Within DFT (r2SCAN), interstitial H in zinc-blende CdTe (space group F-43m) (charge -1, atom: Te with 4 Cd at 2.80 to 3.33 Å, 5.3 Å from the defect) is found to have a Bader charge of Te (ground state) of -0.58 e and a change in the Bader charge of Te (from the perfect crystal) of 0.02 e.